First-principles data

crystal, symmetry, system, method, density of states N(E) averaged over approximately E_F ± 0.4 eV [states/eV per atom]
AuAl, Pnma, -, vdW-DF3-opt1, 0.239
InNiGe, F-43m, "neutral antisite Ge on the In sublattice (Ge_In), calculated in a cell of 24 atoms", DFT (PBEsol), 0.380